interstitial Ga in amorphous Ni50Ta50, relaxation started from the biggest holes in the network, averaged over sites by PBEsol on r2SCAN geometries (remark: the same calculation in r2SCAN missed its lab check; a learned potential made the glass; some hops end in hardly any well; single hops understate the barrier to diffusion) → single-hop diffusion barrier, easiest hop 1.32 eV
interstitial V in amorphous W2C, relaxation started from the biggest holes in the network, averaged over sites by RPBE on r2SCAN geometries (remark: the same calculation in r2SCAN missed its lab check; a learned potential made the glass; the glass settled further at some sites; single hops understate the barrier to diffusion) → single-hop diffusion barrier, easiest hop 1.71 eV, dissolution energy at the saddle point of the lowest-barrier hop, relative to bulk V 1.34 eV
an extra Pt atom in amorphous Ti35Al15N50, relaxed from the largest voids, mean over sites by PBEsol on r2SCAN geometries (remark: the same calculation in r2SCAN missed its lab check; a learned potential made the glass; other atoms move most in some hops; the glass settled further at some sites; single hops understate the barrier to diffusion) → single-hop diffusion barrier, easiest hop 1.46 eV, dissolution energy at the saddle point of the lowest-barrier hop, relative to bulk Pt 1.57 eV
interstitial Bi in amorphous Ti38B25N37, relaxation started from the biggest holes in the network, averaged over sites by DFT-r2SCAN (remark: this method missed its lab check; a learned potential made the glass; other atoms move most in some hops; single hops understate the barrier to diffusion) → single-hop diffusion barrier, easiest hop 3.06 eV, dissolution energy at the saddle point of the lowest-barrier hop, relative to bulk Bi 6.54 eV
interstitial La in amorphous Cu50Ta50, relaxation started from the biggest holes in the network, averaged over sites by PBEsol on r2SCAN geometries (remark: the same calculation in r2SCAN missed its lab check; a learned potential made the glass; other atoms move most in some hops; single hops understate the barrier to diffusion) → single-hop diffusion barrier, easiest hop 1.33 eV
interstitial B in amorphous Cu50Ta50, relaxation started from the biggest holes in the network, averaged over sites by PBEsol on r2SCAN geometries (remark: the same calculation in r2SCAN missed its lab check; a learned potential made the glass; single hops understate the barrier to diffusion) → single-hop diffusion barrier, easiest hop 0.91 eV
an extra Si atom in amorphous Ni60Nb40, relaxed from the largest voids, mean over sites by PBEsol on r2SCAN geometries (remark: the same calculation in r2SCAN missed its lab check; a learned potential made the glass; single hops understate the barrier to diffusion) → single-hop diffusion barrier, easiest hop 1.40 eV
interstitial Sb in amorphous ZrB2, relaxation started from the biggest holes in the network, averaged over sites by RPBE on r2SCAN geometries (remark: the same calculation in r2SCAN missed its lab check; a learned potential made the glass; some hops end in hardly any well; single hops understate the barrier to diffusion) → single-hop diffusion barrier, easiest hop 2.55 eV, dissolution energy at the saddle point of the lowest-barrier hop, relative to bulk Sb 4.72 eV